C11H8ClN3O (space group No. 2) by r²SCAN+rVV10 -> theoretical least direct gap 2.67 eV
Rb2SbF5 (space group Cmcm) by r2SCAN -> shear modulus 13.3 GPa, Young's modulus 33.8 GPa, Poisson ratio 0.27, density 4.32 g/cm³, hydrostatic bulk modulus 22.2 GPa, universal anisotropy index 1.0
InRu2O6 (space group No. 164) by r2SCAN -> shear modulus 72.1 GPa, Young's modulus 185 GPa, Poisson ratio 0.28, density 6.32 g/cm³, hydrostatic bulk modulus 128 GPa, universal anisotropy index 0.75
AgPdInO4 (space group Imma) by r2SCAN -> shear modulus 34.3 GPa, Young's modulus 95.0 GPa, Poisson ratio 0.38, density 7.07 g/cm³, hydrostatic bulk modulus 134 GPa, universal anisotropy index 0.63
Ti8CO3 (space group No. 12) by r2SCAN -> nearest neighbours (Ti–C) 2.10 Å, nearest neighbours (Ti–O) 2.12 Å
FeBe5 (space group No. 216) by r2SCAN -> field gradient Vzz (Fe) 1.20 ×10²¹ V/m², field gradient's asymmetry (Fe) 0.00
MoCrRuPt (space group No. 47) by r2SCAN -> bulk modulus 240 GPa
CsCO2F (space group No. 11) by r2SCAN -> electron mass (at 12° from [101]) 0.52 m_e, electron mass (at 14° from [10−1]) 0.65 m_e, electron mass (along b) 0.68 m_e